Computed values

Crystal, Symmetry, Theory, Result
Al8 Cr2 Fe2 Nd1, Fmmm, DFT-r2SCAN, density 4.66 g/cm³; energy above competing phases 28 meV/atom; states at Fermi level 0.34 per eV per atom
Fe1 Ge1 Sc1 Se5, P2_1/m, r2SCAN+rVV10, density 4.83 g/cm³; energy above competing phases 53 meV/atom; cohesive energy 4.13 eV/atom
Pt2WO5, P1, DFT-r2SCAN, density 10.15 g/cm³; energy above competing phases 94 meV/atom; cohesive energy 5.51 eV/atom; states at Fermi level 0.24 per eV per atom
Al1 As2 Ba1 Cu1, I-4m2, DFT-r2SCAN, density 5.67 g/cm³; cohesive energy 3.87 eV/atom